First-principles data

Crystal & System & Method & Remark & Lowest segregation energy, referenced to a substitutional site in bulk NiAl (negative values favour segregation) [eV] \\
\hline
Ta_Al at the Σ3 (112)[1-10] STGB in CsCl-type NiAl & 1 solute atom per 0.80 nm² & RPBE & not checked against measurements & -0.06 \\